DFT results

polar orthorhombic (Pca21) ZrO2 with Ge on 6.25% of the cation sites and uncompensated vacancies on 3.12% of the O sites, stress-free, one quasi-random Zr30Ge2O62 cell
functional: r2SCAN
remark: not checked against measurements
Hill bulk modulus: 171 GPa
Hill shear modulus: 91 GPa